Simulation summary

Within optB88-vdW, TaZr2TiN4 in Cmmm is found to have an electronic density of states near the Fermi level (within about 0.2 eV) of 0.427 states/eV per atom. LiAg3 in Pm-3m was studied in DFT (r2SCAN) (remark: doubtful), where its electronic density of states near the Fermi level (within about 0.2 eV) equals 0.323 states/eV per atom and its average Fermi velocity equals 10.10 10⁵ m/s. Within WC, PdInNiSn2 in P3m1 is found to have an electronic density of states near the Fermi level (within about 0.2 eV) of 0.513 states/eV per atom. HfMn3P2 in I4mm (on the lattice of HfTi3P2) was studied in PBEsol+SOC, where its electronic density of states near the Fermi level (within about 0.2 eV) equals 0.634 states/eV per atom, its largest atomic spin magnetic moment equals 3.416 μB and its largest single-atom μ_orb (magnitude) equals 0.031 μB. Ru2Cu in I4/mmm was studied in r2SCAN-L, where its electronic density of states near the Fermi level (within about 0.2 eV) equals 0.759 states/eV per atom and its average Fermi velocity equals 4.938 10⁵ m/s. Si3C in C2/m ((001) plane strained biaxially by +1.5%, remaining dimensions unchanged) was studied in r2SCAN-L, where its electronic density of states near the Fermi level (within about 0.2 eV) equals 0.241 states/eV per atom. Within DFT (r2SCAN), CoCu8 in I4/mmm (lattice parameters set to CoNi8 values) is found to have an electronic density of states near the Fermi level (within about 0.2 eV) of 0.319 states/eV per atom, an electron spin polarization in an energy window around EF of -11.25 % and a largest atomic spin magnetic moment of 1.738 μB. Within DFT-PBEsol, TaMn4Ru in F-43m (-2% equibiaxial strain in (111)) is found to have an electronic density of states near the Fermi level (within about 0.2 eV) of 0.931 states/eV per atom, a ΔE vs. the undeformed cell of 16.64 meV/atom and a mean biaxial stress (tension positive) of -11.37 GPa. HfIrRh2 in P4/mmm was studied in DFT (r2SCAN) (remark: doubtful: the average over energy may be far from the value at the Fermi level itself, and can even change the other way), where its electronic density of states near the Fermi level (within about 0.2 eV) equals 0.777 states/eV per atom. Nb3Rh in Fm-3m was studied in mBEEF, where its electronic density of states near the Fermi level (within about 0.2 eV) equals 0.582 states/eV per atom and its average Fermi velocity equals 3.889 10⁵ m/s. Within hybrid DFT (HSE06), TiCoCuIn in F-43m is found to have an electronic density of states near the Fermi level (within about 0.2 eV) of 0.736 states/eV per atom and an average Fermi velocity of 3.255 10⁵ m/s. La3Zn2 in I4/mmm was studied in optB88-vdW, where its electronic density of states near the Fermi level (within about 0.2 eV) equals 1.041 states/eV per atom. RuCuAl2 in R3m was studied in revTPSS, where its electronic density of states near the Fermi level (within about 0.2 eV) equals 0.524 states/eV per atom. Within DFT-PBEsol, Hf2TiNbGe2 in P-4m2 is found to have an electronic density of states near the Fermi level (within about 0.2 eV) of 0.552 states/eV per atom, a GH of 70.76 GPa, a Young's modulus E in the Hill approximation of 184.2 GPa, an elastic modulus C11 of 198.7 GPa, an elastic modulus C12 of 161.5 GPa and an elastic modulus C13 of 89.00 GPa. Within HISS, YTi2N3 in P-3m1 is found to have an electronic density of states near the Fermi level (within about 0.2 eV) of 0.267 states/eV per atom, a GH of 166.4 GPa, a Young's modulus E in the Hill approximation of 412.7 GPa, an elastic modulus C11 of 451.8 GPa, an elastic modulus C12 of 124.7 GPa and an elastic modulus C13 of 187.2 GPa. Au2AgZn in P4/mmm (under 12 GPa pressure) was studied in MS-B86bl, where its electronic density of states near the Fermi level (within about 0.2 eV) equals 0.277 states/eV per atom and its average Fermi velocity equals 10.02 10⁵ m/s.